Computed values

- C14N2H6SeO [P1, #1]: r2SCAN+D4 volume 10 A^3/atom
- AlGa3P3As [Pmm2, #25]: GFN1-xTB (tight binding) G_Hill 35.80 GPa, Hill-averaged Young's modulus 91.00 GPa, Poisson's ratio (Hill) 0.271, empirically estimated Vickers hardness 5.406 GPa, polycrystalline P-wave velocity 5.520 km/s, polycrystalline transverse sound velocity 3.094 km/s